DFT results

Task: estimate the r2SCANh result for orthorhombic HgZn5Se6 in C222.
Answer: calculated Eg^dir 1.856 eV

Q: What does CAM-B3LYP give for Li2NaInCl6 in R3 (-1.6% biaxial strain in the (10-10) plane)?
A: The calculated Eg^dir is 8.113 eV, the energy difference ΔE with respect to the unstrained lattice is 1.550 meV/atom and the ⟨σ∥⟩ (tension positive) is -0.718 GPa.

Q: What does r2SCAN meta-GGA give for trigonal CaCu2As2 in P-3m1?
A: The DOS within ~0.2 eV of EF is 0.577 states/eV per atom, the Drude plasma energy ħω_p averaged over directions is 4.322 eV, the ħω_p,ab is 4.901 eV, the ωp ∥ c is 2.827 eV, the direction-averaged ρλ is 13.66 10⁻¹⁶ Ω m² and the basal-plane resistivity scaling figure of merit (ρ0λ) is 10.53 10⁻¹⁶ Ω m².

Task: estimate the r2SCAN+D3(BJ)-ATM result for rhombohedral Sr3VPO8 in R3m.
Answer: average volume per atom 13.3 Å³/atom

Task: estimate the DFT (PBEsol) result for monoclinic K2TeBr4I2 in C2/m.
Answer: static k value 9.3

Task: estimate the PET-OMat-S (machine-learned potential) result for orthorhombic SrLuCo4Ge4 in Cmmm.
Answer: average volume per atom 16.4 Å³/atom

Task: estimate the r2SCAN-L result for Lu2RuNi3 in R-3m (remark: doubtful: it includes the strain energy of another functional's geometry).
Answer: enthalpy of formation -0.42 eV atom⁻¹

Task: estimate the DSH result for monoclinic HgZnSeS in Cc (under uniaxial strain of +2.4% in the [010] direction).
Answer: calculated energy band gap 1.43 eV

Task: estimate the PET-OMat-S (machine-learned potential) result for tetragonal Ti3Zn2Ga in P4/mmm (+0.75% (001) biaxial strain).
Answer: average volume per atom 15.7 Å³/atom

Task: estimate the DFT (PBEsol) result for rhombohedral Sr2BiI in R-3m.
Answer: harmonic average of the effective mass of holes over crystal directions 0.330 m_0, Hill shear modulus 13.42 GPa, VRH-averaged elastic modulus E 33.67 GPa, single-crystal elastic constant C11 44.91 GPa and single-crystal elastic constant C12 14.98 GPa

Q: What does SCAN+rVV10 give for Pt2B in Pnnm?
A: The enthalpy of formation is -0.31 eV atom⁻¹.

Q: What does r2SCAN meta-GGA give for orthorhombic Mo2Pd5Ir in Amm2 (sheared by +1.12% between the [100] and [001] axes) (remark: without LO-TO splitting)?
A: The maximum zone-center phonon frequency (no LO-TO splitting) is 231 cm^-1.

Task: estimate the r2SCAN meta-GGA result for tetragonal BaRhIrSn2 in I-4m2.
Answer: phonon-limited basal-plane resistivity at 300 K 37.63 μΩ cm, phonon contribution to the c-axis resistivity at 300 K 15.74 μΩ cm, λe-ph 0.251 and mean free path of electrons at 300 K 11.50 nm

Task: estimate the MACE-MPA-0 (machine-learned potential) result for tetragonal Pb4Bi2O in I4/mmm.
Answer: enthalpy of formation -0.26 eV atom⁻¹

Task: estimate the DFT (PBEsol) result for cubic ZnAg3 in Pm-3m (remark: without LO-TO splitting).
Answer: maximum zone-center phonon frequency (no LO-TO splitting) 179 cm^-1

Q: What does WC give for orthorhombic MnCo in Pmma (+1% biaxial strain in (001), no Poisson relaxation)?
A: The DOS within ~0.2 eV of EF is 1.022 states/eV per atom and the average band velocity magnitude at EF is 2.722 10⁵ m/s.

Task: estimate the r2SCAN meta-GGA result for hexagonal RbAgTe in P-6m2.
Answer: D_calc 5.101 g/cc, avg. NN distance rNN 3.118 angstrom, lattice parameter a 4.799 angstrom, c lattice constant 5.238 angstrom and average Rb-site bond length (12 nearest neighbors) 3.813 angstrom

Q: What does HSE12+SOC give for TiPtGe in P-62m?
A: The calculated energy band gap is 0.00 eV.

Task: estimate the SOGGA result for tetragonal MgGa2Te4 in P-42m (remark: without LO-TO splitting).
Answer: maximum zone-center phonon frequency (no LO-TO splitting) 277 cm^-1

Task: estimate the Tersoff (force field) result for 4H-germanium (under uniaxial strain of -1.6% in the [11-20] direction).
Answer: lowest ω_opt(Γ) (< 0 if imaginary) 75.57 cm^-1

Task: estimate the GW (G0W0 from r2SCAN) result for monoclinic InAlS2 in Cm.
Answer: calculated Eg^dir 2.007 eV

Q: What does optB88-vdW give for tetragonal BiCuSeO in P4/nmm (-0.75% (001) biaxial strain)?
A: The calculated energy band gap is 0.46 eV.
Experimentally, unstrained BiCuSeO (ZrCuSiAs type, P4/nmm) has a band gap of 0.8 eV.

Q: What does vdW-DF2 give for tetragonal MnCoZn4 in P4/mmm (under uniaxial strain of -3% in the [100] direction)?
A: The DOS within ~0.2 eV of EF is 0.604 states/eV per atom, the spin polarization near the Fermi level is -26.49 % and the largest on-site spin moment is 2.453 Bohr magnetons.

Task: estimate the r2SCAN+D3(BJ) result for trigonal GeSnS3Te in P3m1 (-0.5% (0001) biaxial strain) (remark: doubtful: two programs disagree under rVV10).
Answer: c lattice constant 12.24 angstrom and out-of-plane strain normal to (0001) 0.375 %